Computed values

* InGaZnO₄ in a low-density amorphous state at 5.53 g/cm³, O atom (bonded to 3 Ga and 1 Zn at 1.85 to 2.43 Å), sample 7, generated by quenching, no defect introduced: r2SCAN with semicore states (remark: such values missed their lab check; a learned potential made the glass) ¹⁷O C_Q 3.21 MHz